Computed values

Q: What does HSE12 give for Ga3GeCN3 (space group Pm, No. 6) (under an applied pressure of 1.5 GPa)?
A: The theoretical smallest direct gap is 3.704 eV.

Task: estimate the MACE-MPA-0 (machine-learned potential) result for CaRuO4 (space group I41/a) (+1% biaxial strain in the (001) plane, other dimensions held).
Answer: lowest optical phonon at the zone centre (negative if imaginary) 82.03 cm⁻¹

Q: What does PET-MAD-S 1.6 (machine-learned potential) give for Fr2NaAlF6 (space group Fm-3m)?
A: The elastic constant C11 is 16.88 GPa, the elastic constant C12 is 47.97 GPa and the elastic constant C44 is 15.11 GPa.

Q: What does r2SCAN give for SnIn2ZnO6 (space group R3, No. 146)?
A: The formation energy is -1.77 eV/atom.

Q: What does PBEsol give for Cd2ZnMgTe4 (space group Cm, No. 8) (+1.5% (010) biaxial strain) (remark: doubtful)?
A: The static dielectric constant is 11.0.

Task: estimate the HSE06 result for Nb2CrCN2 (space group Immm, No. 71).
Answer: net magnetic moment 0.00 μB/atom

Task: estimate the HSE06 result for HgZn2SeTe2 (space group Imm2) (+0.5% uniaxial strain along [010]) (remark: without LO-TO splitting).
Answer: highest zone-center phonon frequency 194 cm-1

Q: What does MS1 give for Pt2TiZrSi2 (space group P-4m2, No. 115) (-2.4% (100) biaxial strain)?
A: The energy relative to the unstrained cell is 20.59 meV/atom and the mean in-plane stress, positive in tension is -8.065 GPa.

Q: What does SevenNet-0 (machine-learned potential) give for Mo3Nb5 (space group Cmmm, No. 65)?
A: The volume is 17.4 Å³/atom.

Q: What does PBEsol give for AgAuZrMg (space group F-43m, No. 216)?
A: The elastic constant C44 is 60.52 GPa, the Poisson's ratio (Hill average) is 0.352, the longitudinal speed of sound in a polycrystal is 4.220 km/s, the transverse speed of sound in a polycrystal is 2.018 km/s and the elastic Debye temperature is 256.2 K.

Q: What does PBEsol give for Sn2SiGe2 (space group Imm2, No. 44)?
A: The Vickers hardness (empirical estimate) is 4.937 GPa, the longitudinal speed of sound in a polycrystal is 4.445 km/s, the transverse speed of sound in a polycrystal is 2.527 km/s and the elastic Debye temperature is 280.0 K.

Q: What does HSE12s give for SnAu2Sb (space group R-3m, No. 166) (-0.75% (11-20) biaxial strain)?
A: The density of states within about 0.2 eV of the Fermi level is 0.398 states/eV per atom, the mean Fermi velocity is 11.08 10⁵ m/s, the energy relative to the unstrained cell is 0.576 meV/atom and the mean in-plane stress, positive in tension is -0.679 GPa.